Q: What does r2SCAN give for a Ga atom (bonded to 5 O; to 6 O without the defect; 2.09 Å from the defect) at an O vacancy (charge +2; the missing O was bonded to 4 Ga; nearest metals Ga at 2.0 Å, Ga at 2.1 Å, Ga at 2.5 Å, Ga at 2.7 Å and Ga at 3.1 Å) in am-Ga2O3 (remark: such values missed their lab check; a learned potential made the glass)?
A: The nuclear quadrupole coupling constant C_Q of ⁷¹Ga is -18.9 MHz and the quadrupolar asymmetry parameter η_Q is 0.52.

Q: What does rev-vdW-DF2 give for the band of the Si-O stretch of OH bonded to Si (mixed with the bend of OH bonded to Si; motion of the slab's own bonds; the higher in wavenumber of 2 such; one mode per cell) at the reacting site after the step O-H* + Si(nPr)Cl3 → O-Si(nPr)Cl2* + HCl on amorphous SiO2 with 4.1 OH per nm² (1.5 nm² cell) (remark: such values missed their lab check in r2SCAN+rVV10; one small patch, and a learned potential made the glass; the product may have lower forms)?
A: The ω_harm is 943 1/cm.